DFT results

formula; symmetry; system; functional; remark; shortest Pt–C distance around Pt (×4) [angstrom]; stretching force constant between platinum and each of its 4 nearest carbon atoms [eV/Å²]
diamond (C); -; platinum at a substitutional site (PtC), charge state +2; PBEsol; from a small supercell, whose images affect the defect strongly; 1.85; 29.6
3C-CSi; F-43m, cubic; platinum dopant on a silicon site (PtSi), charge state +2; PBEsol; from a small supercell, whose images affect the defect strongly; 1.99; 9.9